DFT results

Within DFT (r2SCAN), interstitial H near the interfaces of the HfO2/SiO2 stack on Si(110) (0.6 Å into the Si from interface 1, the upper (110) face of Si against SiO2, bonded to 1 Si at charge +1, bonded to 1 Si at charge -1) (remark: one site in one model; its depth differs with its charge; the same calculation in HSE06 missed its lab check) is found to have a (+1/-1) charge transition level above the Si VBM of 0.68 eV.